zinc-blende indium phosphide, migration of the ruthenium interstitial, neutral charge state, unpaired electrons: 2 / CCSD(T) embedded in RPA+ (remark: The region's orbitals weren't clearly set apart from the rest in both structures, so the two regions may not be alike; The program warned of embedding_open_shell_cut) / migration barrier (in all three dimensions) 0.61 eV
zinc-blende ZnS, migration of the hydrogen interstitial, 1- charge state / CCSD(T) embedded in RPA+ (remark: this method missed its lab check) / migration barrier (in all three dimensions) 1.07 eV
hexagonal lanthanum oxide, migration of the titanium interstitial, 2+ charge state, unpaired electrons: 2 / r2SCAN meta-GGA (remark: The lowest form's or the saddle's largest moves, in the smaller cell and then in HSE06, add up to over 0.8 Å, so HSE06's value is less sure) / migration barrier (within the (0 0 1) plane) 1.52 eV
Ba3SrTa2O9 (P63/mmc), Ba migration by the vacancy mechanism, charge: 2, path: the easiest / r2SCAN on a learned potential's paths / migration barrier 2.03 eV
rhombohedral yttrium oxyfluoride, migration of the palladium interstitial, neutral charge state / HSE06 hybrid DFT / migration barrier (within the (0 0 1) plane) 1.49 eV
wurtzite gallium nitride, vacancy-assisted diffusion of substitutional fluorine on nitrogen sites, 3+ charge state / RPA+ on r2SCAN's orbitals (remark: The guest and the vacancy have formal charges of one sign, so they may repel, and be kept together only by the definition; this method missed its lab check) / migration barrier (within the (0 0 1) plane) 3.44 eV
YF3, Cu migration by the interstitial mechanism, orthorhombic, charge +1 / HSE06 hybrid DFT (remark: this method missed its lab check) / migration barrier (along [0 1 0]) 0.71 eV
SrTiO3 (I4/mcm), Co migration by the interstitial mechanism, tetragonal, charge +3, unpaired electrons: 2 / r2SCAN meta-GGA (remark: If the spin changes on the way, to 4 unpaired electrons, the barrier in HSE06 could be as low as 1.76 eV) / migration barrier (in all three dimensions) 1.83 eV
diamond-cubic carbon, migration of the sulfur interstitial, neutral charge state / HSE06 hybrid DFT / migration barrier (in all three dimensions) 3.87 eV
wolframite nickel tungstate, nickel vacancy diffusion, ion charge: 2, path: the easiest / r2SCAN+U on a learned potential's paths / migration barrier 1.91 eV
zircon-type hafnium silicate, migration of the copper interstitial, 1+ charge state / RPA+ on r2SCAN's orbitals (remark: this method missed its lab check) / migration barrier (along [0 0 1]) 0.05 eV
BN, Br migration by the interstitial mechanism, hexagonal, charge -1 / RPA+ on r2SCAN's orbitals (remark: this method missed its lab check) / migration barrier (within the (0 0 1) plane) 0.18 eV